Ir₁₂NiRu₃ in Immm, no. 71 by N12 => density of states within about 0.4 eV of the Fermi energy 1.054 states/eV per atom
Cr3PtAu4 in Cmmm by HSE06 hybrid DFT (remark: not the ground state) => density of states within about 0.4 eV of the Fermi energy 0.351 states/eV per atom, spin polarization near EF 40.45 %, largest on-site spin moment 4.092 μ_B, formation energy referenced to the Cmmm phases of Cr₃Pt₅ and Cr₃Au₅ 23.84 meV atom⁻¹
Ag₂SbTe₂Se in Cmc2₁, no. 36 by PET-OMat-S (machine-learned potential) (remark: without LO-TO splitting) => highest-frequency Γ mode without LO–TO splitting 186 cm-1
PdCo₂Ge₂(100) surface in P4/mbm, no. 127, t_film = 6.8 Å by CHGNet 0.3.0 (machine-learned potential) => surface energy σ 1.01 J m⁻²